Simulation summary

[r²SCAN+rVV10] α-cristobalite SiO2(101) with 4.9 single silanols per nm², band of the O-H stretch of weakly hydrogen-bonded OH bonded to Si (the lower in wavenumber of 2 such; one mode per cell) at the reacting site before the step O-HfBr3* + H → O-HfBr2* + HBr (earlier: HfBr4 binds at O-H and loses Br as HBr), 1.6 nm² cell (remark: such values missed their lab check in r2SCAN+rVV10; rough for a hydrogen-bonded group): anharmonic wavenumber ν̃_anh (Morse approximation) = 3408 cm⁻¹